Computed values

At the DFT-r2SCAN level, IrSiO4 [P1] (spin-paired calculation) shows a formation energy of -1.92 eV per atom.